Computed values

Within DFT-r2SCAN, ZrP2O7 (space group Pnnm) is found to have an average Bader charge of Zr of 2.86 e, an average Bader charge of P of 3.94 e and an average Bader charge of O of -1.53 e.